With TASK, we obtain for an As vacancy near the interface of Al2O3 on As-terminated In0.5Ga0.5As(001) (3.8 Å into the In0.5Ga0.5As from interface 1, the upper As-terminated (001) face of In0.5Ga0.5As against Al2O3, at a site bonded to 2 Ga + 2 In) (remark: one site in one model; a metastable level in HSE06; includes a wider rearrangement of the stack; not converged with the cell's size; the same calculation in HSE06 missed its lab check) a (0/-1) charge transition level above the VBM of In0.5Ga0.5As of 0.37 eV and a (-1/-2) charge transition level above the VBM of In0.5Ga0.5As of 0.45 eV.